At the r2SCAN level, Hf substituting for Ta (next to 4 Ir and 4 Mo) in Ta4Mo3Ir (Pmmm) (25% Hf) (remark: doubtful: the average over energy may be far from the value at the Fermi level itself, and can even change the other way) shows a density of states within about 0.4 eV of the Fermi level of 0.590 states/eV per atom.
According to r2SCAN, the (10-10) surface of Ba2Ag (P-3m1) (8.2 Å film) has a work function of 2.3 eV.
At the r2SCAN level, the SnSi$_3$C (0 1 0) surface (#44) (7.5 Å film) shows a work function of 4.7 eV.
At the OFR2 level, a slab cut parallel to the (110) plane of Nb$_5$Pd$_4$As$_4$ (about 7 Å thick, with Au for the outermost Pd) shows a work function of 4.6 eV.